Calculated properties

[r2SCAN+rVV10] TiRhCuGa (space group F-43m), +2.4% biaxial strain in the (111) plane, other dimensions held: density of states within about 0.2 eV of the Fermi energy = 0.768 states/eV per atom, ⟨vF⟩ = 3.011 10⁵ m/s, strain-induced change in total energy = 19.43 meV per atom, mean biaxial stress (tension positive) = 8.948 GPa
[r2SCAN] In2GaZnAu4Ba2 (space group C222): density of states within about 0.2 eV of the Fermi energy = 0.530 states/eV per atom